{"compound": "orthorhombic B3ON2F", "space_group": "Pnnm", "method": "r²SCAN+rVV10", "net moment [μB per atom]": 0.0}
{"compound": "monoclinic VSn3Mg7LiO16", "space_group": "P2", "method": "r2SCAN", "net moment [μB per atom]": 0.0}
{"compound": "trigonal Al4O (0001)", "space_group": "P3m1", "method": "r²SCAN+rVV10", "surface energy [J/m²]": 0.9}
{"compound": "tetragonal CaSiAs2", "space_group": "I-42d", "method": "HSEsol", "theoretical band gap [eV]": 1.5}
{"compound": "Sr6Zn3Ga2Ge2Se16", "space_group": "I213", "method": "r²SCAN+rVV10", "theoretical least direct gap [eV]": 2.07}
{"compound": "triclinic Na2P3H", "space_group": "P-1", "method": "r2SCAN", "net moment [μB per atom]": 0.0}
{"compound": "orthorhombic SnNi3Ge", "space_group": "Pnma", "method": "r2SCAN", "energy of formation [eV per atom]": -0.2}
{"compound": "monoclinic PdK2Se2", "space_group": "C2/m", "method": "r²SCAN+rVV10", "volume [Å³ per atom]": 28}
{"compound": "tetragonal Ti2Be4Sr9BaN12", "space_group": "P4/nmm", "method": "HSE06", "theoretical band gap [eV]": 1.6}
{"compound": "wolframite-type GaTaO4", "space_group": "P2/c", "method": "r2SCAN", "density [g/cm³]": 8.22, "energy above competing phases [meV/atom]": -15, "cohesive energy [eV/atom]": 6.38}
{"compound": "tetragonal PdIr3Si2", "space_group": "P-4m2", "method": "r2SCAN", "energy of formation [eV per atom]": -0.6}
{"compound": "rhombohedral TiTl2F6", "space_group": "R-3m", "method": "r2SCAN", "density [g/cm³]": 6.18, "cohesive energy [eV/atom]": 4.55}
{"compound": "monoclinic Cs2AsTe3", "space_group": "P21/c", "method": "r²SCAN+rVV10", "density [g/cm³]": 4.76, "energy above competing phases [meV/atom]": 3, "cohesive energy [eV/atom]": 2.79}
{"compound": "TiTa3Si2", "space_group": "Cmmm", "system": "(010) surface", "method": "PBEsol", "surface energy [J/m²]": 3.0}
{"compound": "tetragonal SnBeP2", "space_group": "P-4m2", "method": "r²SCAN+rVV10", "volume [Å³ per atom]": 20}
{"compound": "trigonal Ta2SrO6 (10-12)", "space_group": "P-31m", "method": "r2SCAN", "surface energy [J/m²]": 0.8}